DFT results

GaAlInN3 (Pmn21, no. 31) by HSE → InGa2N3–InAl2N3 mixing energy (Pmn21 endmembers as reference) -8.112 meV per atom